Computed values

Calculations on ordered Ga0.5Al0.5As0.25P0.75 (Fmm2, no. 42) (-1% uniaxial strain along [010]) with GFN1-xTB (tight binding) yield an energy relative to the unstrained structure of 0.661 meV atom⁻¹ and a uniaxial normal stress (compression negative) of -1.001 GPa.

Calculations on ordered In1.5Al0.5O3 (R3, no. 146) (+1.6% biaxial strain in the (0001) plane) with LDA (remark: doubtful) yield an energy relative to the unstrained structure of 6.592 meV atom⁻¹.

Calculations on a sheet of Mg3CuCl8 (+1.6% biaxial strain in its plane) with SevenNet-l3i5 (machine-learned potential) yield an energy relative to the unstrained structure of 2.628 meV atom⁻¹ and a mean in-plane stress (σxx + σyy)/2 (negative in compression) of 0.665 N/m.

Calculations on glaserite-type K1.5Na0.5CrO4 (+2% uniaxial strain along [0001]) with SevenNet-0 (machine-learned potential) yield an energy relative to the unstrained structure of 0.913 meV atom⁻¹ and a uniaxial normal stress (compression negative) of 0.856 GPa.

With PET-MAD-S 1.6 (machine-learned potential), we obtain for Au1 Cu1 Sn2 (P-3m1, no. 164) (+1.5% biaxial strain in the (10-10) plane) an energy relative to the unstrained structure of 3.133 meV atom⁻¹ and an average in-plane stress (tensile positive) of 1.578 GPa.

With PBEsol, we obtain for Cu5 In3 O4 (Cm, no. 8) (-3% biaxial strain in the (010) plane, other dimensions held) an energy relative to the unstrained structure of 16.58 meV atom⁻¹ and an average in-plane stress (tensile positive) of -5.699 GPa.

Calculations on ordered In0.75Ga0.25As (R3m, no. 160) (+1.6% biaxial strain in the (0001) plane) with LDA yield an energy relative to the unstrained structure of 5.091 meV atom⁻¹ and an average in-plane stress (tensile positive) of 1.933 GPa.

With RPBE, we obtain for a 2D slab of Bi1 Sb1 Se1 Te2 (+2% biaxial strain in its plane) an energy relative to the unstrained structure of 5.633 meV atom⁻¹ and a mean in-plane stress (σxx + σyy)/2 (negative in compression) of 1.358 N/m.

With LDA, we obtain for ordered CsGeCl1.5Br1.5 (Cm, no. 8) (+2.25% shear strain between [001] and [010]) an energy relative to the unstrained structure of 0.493 meV atom⁻¹ and a shearing stress of 0.228 GPa.

Calculations on ordered In0.5Ga0.5As0.75Sb0.25 (R3m, no. 160) (-1.5% uniaxial strain along [0001]) with PBEsol yield an energy relative to the unstrained structure of 2.082 meV atom⁻¹ and a uniaxial normal stress (compression negative) of -1.482 GPa.

With B3LYP+D3(BJ), we obtain for HfSiO4 (P21) (-1% biaxial strain in the (001) plane) (remark: doubtful: it includes the strain energy of another functional's geometry) an energy relative to the unstrained structure of -2.182 meV atom⁻¹.

Calculations on Ge1 N2 O1 Si1 (Cm, no. 8) (+3% biaxial strain in the (001) plane, other dimensions held) with PBE (remark: doubtful) yield an energy relative to the unstrained structure of 21.06 meV atom⁻¹.

With r2SCAN, we obtain for BaSrHf2O6 (P4/mmm) (-1% uniaxial strain along [010]) an energy relative to the unstrained structure of 1.149 meV atom⁻¹ and a uniaxial normal stress (compression negative) of -2.576 GPa.

Calculations on C4 Si3 Ta1 (P3m1, no. 156) (+1.6% uniaxial strain along [11-20]) with PET-OMat-S (machine-learned potential) yield an energy relative to the unstrained structure of 3.345 meV atom⁻¹ and a uniaxial normal stress (compression negative) of 5.766 GPa.

With SevenNet-l3i5 (machine-learned potential), we obtain for In2 N5 Sc2 Y1 (Imm2, no. 44) (-1% uniaxial strain along [100]) an energy relative to the unstrained structure of 1.058 meV atom⁻¹ and a uniaxial normal stress (compression negative) of -2.655 GPa.

Calculations on L12 ZrIr3 (Pm-3m, no. 221) (-0.5% biaxial strain in the (001) plane) with MACE-MPA-0 (machine-learned potential) yield an energy relative to the unstrained structure of 1.100 meV atom⁻¹ and an average in-plane stress (tensile positive) of -2.243 GPa.

With PET-MAD-S 1.6+D3(BJ) (machine-learned potential), we obtain for barium nitridoborate (P2_12_12_1, no. 19) (+2.4% biaxial strain in the (001) plane, other dimensions held) an energy relative to the unstrained structure of 8.472 meV atom⁻¹ and an average in-plane stress (tensile positive) of 2.829 GPa.

With GFN1-xTB (tight binding), we obtain for wurtzite indium arsenide (P6_3mc, no. 186) (+3% biaxial strain in the (0001) plane, other dimensions held) an energy relative to the unstrained structure of 17.36 meV atom⁻¹ and an average in-plane stress (tensile positive) of 3.086 GPa.

With PBE, we obtain for Co3PtGeSi3 (R3) (+2.4% biaxial strain in the (0001) plane, other dimensions held) (remark: doubtful) an energy relative to the unstrained structure of 16.03 meV atom⁻¹.

Calculations on In2Ga3Al3N8 (Pm) (-1% biaxial strain in the (001) plane) with PBEsol yield an energy relative to the unstrained structure of 2.911 meV atom⁻¹ and an average in-plane stress (tensile positive) of -3.790 GPa.

Calculations on monoclinic aluminum niobate (+2.4% uniaxial strain along [100]) with LAK yield an energy relative to the unstrained structure of 4.395 meV atom⁻¹ and a uniaxial normal stress (compression negative) of 5.064 GPa.

Calculations on Ba1 Ir1 O4 Sr1 (I4mm, no. 107) (+1.2% biaxial strain in the (001) plane) with MACE-MPA-0 (machine-learned potential) yield an energy relative to the unstrained structure of 2.513 meV atom⁻¹ and an average in-plane stress (tensile positive) of 2.187 GPa.

With GFN1-xTB (tight binding), we obtain for a 2D slab of molybdenum disulfide (-1.6% uniaxial strain in its plane, at right angles to a shortest lattice vector) an energy relative to the unstrained structure of 2.023 meV atom⁻¹ and a uniaxial stress (tension positive) of -1.327 N/m.

With r2SCAN, we obtain for W2MoN3 (Amm2) (+2% biaxial strain in the (001) plane) (remark: doubtful) an energy relative to the unstrained structure of 19.43 meV atom⁻¹.

Calculations on a 2D slab of S1 Se1 Ti1 (-1.2% uniaxial strain in its plane, at right angles to a shortest lattice vector) with PET-OMat-S (machine-learned potential) yield an energy relative to the unstrained structure of 0.983 meV atom⁻¹ and a uniaxial stress (tension positive) of -0.763 N/m.

Calculations on ordered Ba0.5Ca0.5TiO3 (Amm2, no. 38) (-1.5% biaxial strain in the (001) plane, other dimensions held) with PET-MAD-S 1.6 (machine-learned potential) yield an energy relative to the unstrained structure of 6.942 meV atom⁻¹ and an average in-plane stress (tensile positive) of -6.309 GPa.

Calculations on MgCdSSe (P3m1) (-1.2% biaxial strain in the (10-10) plane) with vdW-DF-cx yield an energy relative to the unstrained structure of 1.492 meV atom⁻¹ and an average in-plane stress (tensile positive) of -0.778 GPa.

Calculations on Zr3Mo3Si2 (R32) (+2% biaxial strain in the (0001) plane, other dimensions held) with PET-OMAD-S (machine-learned potential) yield an energy relative to the unstrained structure of 15.05 meV atom⁻¹ and an average in-plane stress (tensile positive) of 6.980 GPa.

With r2SCAN, we obtain for Cd1 Pb3 Se1 Te3 (Pmmm, no. 47) (-3.6% uniaxial strain along [010]) (remark: doubtful) an energy relative to the unstrained structure of 16.54 meV atom⁻¹.

Calculations on ordered CsSn0.5Ge0.5Br1.5Cl1.5 (Pmmm, no. 47) (+3% biaxial strain in the (001) plane, other dimensions held) with PET-OMAD-S+D3(BJ) (machine-learned potential) yield an energy relative to the unstrained structure of 11.40 meV atom⁻¹ and an average in-plane stress (tensile positive) of 1.762 GPa.

Calculations on magnesium metastannate (R3m, no. 160) (+2% biaxial strain in the (0001) plane, other dimensions held) with optB88-vdW yield an energy relative to the unstrained structure of 12.20 meV atom⁻¹ and an average in-plane stress (tensile positive) of 6.058 GPa.

Calculations on Ir7 Ni1 (C2/m, no. 12) (+2.4% biaxial strain in the (100) plane, other dimensions held) with PET-OMat-S (machine-learned potential) yield an energy relative to the unstrained structure of 35.61 meV atom⁻¹ and an average in-plane stress (tensile positive) of 15.76 GPa.